DFT results

Compound & Space group & Method & Mean atomic volume of the structure optimised with a machine-learned potential and not with DFT [A^3/atom] & MLIP formation energy (MLIP-relaxed structure, no DFT relaxation) [eV per atom] & MLIP energy above competing phases (MLIP-relaxed structure, no DFT relaxation) [meV/atom] \\
\hline
FeRhO$_{3}$ & P6$_{3}$/mmc & a learned potential, on a structure that the potential relaxed and DFT didn't & 10.56 & -1.282 & 32 \\
BeB$_{11}$CAs$_{3}$ & P1 & a learned potential, on a structure that the potential relaxed and DFT didn't & 10.04 & -0.022 & 188 \\